orthorhombic Sr2Bi2O5 (space group Pnma)
functional: DFT-r2SCAN
net spin moment: 0.00 μB/atom

Na2CuN (space group P-3m1)
functional: DFT-r2SCAN
net spin moment: 0.00 μB/atom

hexagonal CaPt (space group P63/mmc)
functional: DFT-r2SCAN
net spin moment: 0.00 μB/atom

trigonal Hf2C (space group P-3m1)
functional: DFT-r2SCAN
net spin moment: 0.00 μB/atom

tetragonal CsGdIr4Si4 (space group P4/mmm)
functional: DFT-r2SCAN
net spin moment: 0.00 μB/atom

triclinic K3SrCaY3Mn4O16 (space group P-1)
functional: DFT-r2SCAN
remark: the magnetic order is undecided
net spin moment: 0.43 μB/atom

hexagonal InGaO3 (space group P63/mmc)
functional: DFT (LDA)
net spin moment: 0.00 μB/atom

tetragonal HfGeO4 (hafnium germanate) (space group I41/a)
functional: DFT-HSE06
net spin moment: 0.00 μB/atom

rhombohedral Ca2LaCu4 (space group R-3m)
functional: r2SCAN+rVV10
net spin moment: 0.00 μB/atom

NiSb2O4 (space group P42/mbc)
functional: r2SCAN+U
net spin moment: 0.00 μB/atom

TaPd2 (space group Immm)
functional: DFT (LDA)
net spin moment: 0.00 μB/atom

AgBiCu23As7S32 (space group Cmm2)
functional: r2SCANh
net spin moment: 0.00 μB/atom